Simulation summary

* a-Al<sub>2</sub>O<sub>3</sub> (7.2 OH/nm²), reaction AsH3 → AsH2* + H* (with the H going to the surface's O), in-plane cell area 1.11 nm², pressure of the gas 10 Pa: transition-state theory on HSE06-D3(BJ)//r2SCAN+rVV10 (remark: r2SCAN+rVV10 missed its lab check on sticking probabilities; a lower path may exist; one patch of a glass that a learned potential made; the slab has a lower form) Arrhenius E<sub>a</sub> of the reaction from the adsorbed state at 250 °C 1.22 eV, base-10 logarithm of the unimolecular rate constant from the adsorbed state in s⁻¹ at 250 °C 0.8, log10 of the reverse rate constant in s⁻¹ at 250 °C 4.9, lg(r<sub>f</sub> / s⁻¹) per site, reverse reaction excluded, T = 250 °C -6.3
* a-Si<sub>3</sub>N<sub>4</sub> surface bearing 4.3 NH<sub>2</sub> groups and 4.3 NH groups per nm², reaction N-H* + MoO2(acac)2 → N-MoO2(acac)* + Hacac (MoO2(acac)2 = bis(acetylacetonato)dioxomolybdenum) at a full inhibitor layer of acetylacetone (enol) (bound by Hacac + NH2* → C5H7O2* + NH3; 3.4 per nm²), in-plane cell area 1.16 nm², pressure of the gas 10 Pa: transition-state theory on optB88-vdW//r2SCAN+rVV10 (remark: not checked against measurements; crowded by its periodic images; from a constrained structure, not a true saddle; its edge-sharing tetrahedra may be unusually reactive; one patch of a glass that a learned potential made; the slab has a lower form; with estimated vibrations) Arrhenius E<sub>a</sub> of the reaction from the adsorbed state at 250 °C 4.65 eV, base-10 logarithm of the unimolecular rate constant from the adsorbed state in s⁻¹ at 250 °C -33.2
* a-HfO<sub>2</sub> (6.7 OH/nm²), reaction O-H* + Ru(EtCp)2 → O-Ru(EtCp)* + EtCpH (Ru(EtCp)2 = bis(ethylcyclopentadienyl)ruthenium) at a full inhibitor layer of acetylacetone (enol) (bound by Hacac + OH* → C5H7O2* + H2O; 3.3 per nm²), less one molecule per cell,, in-plane cell area 1.19 nm², pressure of the gas 10 Pa: transition-state theory on HSE06-D3(BJ)//r2SCAN+rVV10 (remark: not checked against measurements; a higher saddle may lie on the way; crowded by its periodic images; from a constrained structure, not a true saddle; one patch of a glass that a learned potential made; with estimated vibrations) Arrhenius E<sub>a</sub> of the reaction from the adsorbed state at 250 °C 3.33 eV, base-10 logarithm of the unimolecular rate constant from the adsorbed state in s⁻¹ at 250 °C -19.6
* pristine Ru(0001), reaction HfCl4 → HfCl4* (between the inhibitors) at a full inhibitor layer of ethanol (bound by EtOH → C2H5O* + ½ H2; 5.7 per nm²), in-plane cell area 1.57 nm², pressure of the gas 10 Pa: transition-state theory on r2SCAN+rVV10 (remark: not checked against measurements; from a constrained structure, not a true saddle; the inhibitors move aside, over an unknown barrier; the top may be a constrained point on the way into the layer; with estimated vibrations) Arrhenius E<sub>a</sub> of the reaction from the adsorbed state at 250 °C 0.10 eV, log10(ν / s⁻¹) of the reaction out of the adsorbed state at 250 °C 12.1, base-10 logarithm of the unimolecular rate constant from the adsorbed state in s⁻¹ at 250 °C 11.1, log10 of the reverse rate constant in s⁻¹ at 250 °C -7.3, log10 of the fraction of impinging molecules that react at 250 °C -4.3